tetragonal Y$_{4}$CoIn$_{3}$ (P4/mmm) by r2SCAN => mean Bader charge (Y) 1.41 e, mean Bader charge (Co) -1.59 e, mean Bader charge (In) -1.35 e
monoclinic Rb$_{2}$UO$_{2}$S$_{2}$ (C2/m) by r²SCAN+rVV10 => mean Bader charge (Rb) 0.84 e, mean Bader charge (U) 2.66 e, mean Bader charge (O) -1.03 e, mean Bader charge (S) -1.15 e